DFT results

optB86b-vdW predicts that an atomically thin sheet of WSTe (space group R3m) (1L) (remark: doubtful) has an electron affinity of 4.59 eV.

HSEsol gives the (100) surface of InGaAs2 (space group Pmn21) (4.2 Å film) an electron affinity of 3.45 eV.

r²SCAN predicts that an atomically thin sheet of SrFI has an electron affinity of 1.83 eV.

LDA gives the (001) surface of AlN (space group Fm-3m) (6.1 Å film) an electron affinity of 1.84 eV. As measured, AlN (phase not stated) has an electron affinity of 1.9 eV (clean surface, approximate).

PBE+D3(BJ) predicts that an atomically thin sheet of ordered GaTe0.5Se0.5 (space group P3m1) (4-layer stack) (remark: doubtful) has an electron affinity of 3.88 eV.

HSE06@PBE gives a (0 0 1) slab of ordered Ge0.5Si0.5O2 (space group P21) (thickness t = 14.1 Å) an electron affinity of 4.90 eV.

HSE06 gives neutral silicon on the chromium site in a sheet of CrSiTe3 (30 atoms per supercell) (remark: doubtful: the step to a band edge, which was taken from another method's bands, may not hold here) an electron affinity of 4.56 eV.

HSE06 gives an atomically thin sheet of HfSnS2Se2 (space group Pm) (1L) (remark: doubtful) an electron affinity of 6.04 eV.

HSE06 predicts that a (0001) slab of β-Sn3N4 (thickness t = 3.5 Å) has an electron affinity of 4.65 eV.

HSE06@PBE gives the (100) surface of Ga3As2Sb (space group C2) (12.4 Å film) an electron affinity of 3.80 eV.

HSE03 predicts that the (0001) surface of YbMg2Sb2 (space group P-3m1) (22.2 Å film) (remark: 4f levels left out) has an electron affinity of 2.66 eV.

HSE06@PBE gives the (100) surface of beta-GaAlO3 (space group C2/m) (11.8 Å film) an electron affinity of 3.45 eV.